Si0.5Ge0.5(100)-(2×1), with one H on each dimer atom versus amorphous SiO2 with 4.1 OH per nm², initial uptake of AsH3 with no inhibitor, precursor pressure of 10 Pa
functional: transition-state theory on ωB97M-V//r2SCAN+rVV10 (no better than guessing on published processes)
remark: r2SCAN+rVV10 missed its lab check on sticking probabilities; first steps on ideal surfaces, not a film's selectivity; one patch of a glass that a learned potential made; the limits are for a further step that takes 1 s or no time; the slab has a lower form; this approach missed its lab check on selectivity
log10[r_uptake(H-terminated SiGe)/r_uptake(SiO2)] at 400 °C (lower bound): 1.1
log10[r_uptake(H-terminated SiGe)/r_uptake(SiO2)] at 500 °C (lower bound): 0.9
log10[r_uptake(H-terminated SiGe)/r_uptake(SiO2)] at 600 °C (lower bound): 0.6
high end of the range of log10 uptake rate ratios for H-capped SiGe over SiO2 at 400 °C: 4.4
high end of the range of log10 uptake rate ratios for H-capped SiGe over SiO2 at 500 °C: 3.8
high end of the range of log10 uptake rate ratios for H-capped SiGe over SiO2 at 600 °C: 3.2